Simulation summary

crystal  symmetry  case  method  remark  result  measured
TaNb2C3  P-3m1, no. 164  +1.2% uniaxial deformation along [0001]  DFT-LDA  -  calculated Eg 0.0 eV  -
InGa5N6  Cm, no. 8  +1% uniaxial deformation along [100]  GLLB-SC  -  calculated direct band gap 2.287 eV  -
VSn4S9Se  P3m1  +1.2% biaxial strain in the (0001) plane  PBE+D3(BJ)  -  strain perpendicular to the (0001) plane -1.264 %  -
Sr3SnTi2O9  Cmmm, no. 65  (001)-plane biaxial strain: +2.4%  GGA-PBEsol  -  strain energy per atom 14.68 meV atom⁻¹; mean biaxial stress (tension positive) 7.809 GPa  -
MoTiN2  P-6m2, no. 187  constrained to the ZrTiN2 lattice  r²SCAN  -  density of states within about 0.2 eV of the Fermi energy 0.703 states/eV per atom; average band velocity magnitude at EF 2.909 10⁵ m/s  -
Zn2PBr  R3m, no. 160  under +3.38% shear between [11-20] and [1-100]  PBE+D3(BJ)  -  average nearest-neighbour interatomic distance 2.353 Å; smallest first-neighbour distance of bromine 2.612 Å; d_max from Br to its first coordination shell 2.668 Å  -
NbReSTe3  P3m1  -  rev-vdW-DF2  -  mean atomic volume 24 Å3/atom  -
SrPbS3  R3m  -  PET-MAD-S 1.6 (machine-learned potential)  -  lowest zone-center optical phonon frequency (negative if imaginary) -384.1 cm^-1  -
BaSrTi2O6  Fm-3m  -  rigid-ion Morse (force field)  -  mean atomic volume 12 Å3/atom  -
MgGeTi2O6  R3, no. 146  -  GGA-PBEsol  -  electron effective mass m* 2.23 m_e  -
InGaN2  P3m1  +1.5% uniaxial strain along [1-100]  revPBE+D3(BJ)  -  electron effective mass m* 0.06 m_e  -
tetragonal lead titanate  -  -  r²SCAN  -  E_f -2.6 eV/atom  formation enthalpy -286.5 kcal/mol (distorted CaTiO3 type, 298 K)
Ta3NbS7Se  P3m1, no. 156  (0001)-plane biaxial strain: +1.5%  PBE+D3(BJ)  -  mean atomic volume 19 Å3/atom  -
ordered Ge0.75Si0.25  P3m1, no. 156  -  GGA-PBE  doubtful: it includes the strain energy of another functional's geometry  E_f 0.1 eV/atom  -
KZnP  P63/mmc  +2% biaxial strain in the (0001) plane, other dimensions held  PBE+D4  -  calculated Eg 0.8 eV  -
W4BSe  I-4m2, no. 119  -  PET-MAD-S 1.6 (machine-learned potential)  without LO-TO splitting  highest optical phonon frequency at Γ 523 cm^-1  -
Nb4Co2C  Fd-3m  -  GGA-PBE  -  maximum site-projected spin moment 0.730 Bohr magnetons  -
alpha-Sn  Fd-3m  -  r²SCAN+D3(BJ)  -  density of states at the Fermi energy 0.010 states/eV per atom  -
LiBGeO4  I-4  -1.2% biaxial strain in the (001) plane  HSE06@PBE  -  calculated Eg 6.7 eV  -
ordered Ge0.25Si0.75  P-4m2, no. 115  -  DFT-LDA  -  second-order elastic constant C33 150.1 GPa; second-order elastic constant C44 73.66 GPa  -
GaAlPSb  Pmm2, no. 25  -  GGA-PBEsol  -  D_calc 4.264 g cm⁻³; average nearest-neighbour interatomic distance 2.462 Å; cell parameter a 4.087 Å; b-axis length 4.093 Å; lattice parameter c 5.806 Å; average nearest-neighbor distance at the 4-coordinate P site 2.419 Å  -
LiBiO3  R-3c  -  GGA-PBE  -  cell parameter a 5.457 Å; lattice parameter c 14.46 Å; D_calc 7.052 g cm⁻³; average nearest-neighbour interatomic distance 1.969 Å  -
BaSrRu2O6  Amm2, no. 38  (001)-plane biaxial strain: +1.2%  GGA-PBEsol  -  mean atomic volume 13 Å3/atom  -
cubic magnesium stannide  -  -  optB86b-vdW  -  density of states within about 0.2 eV of the Fermi energy 0.081 states/eV per atom  -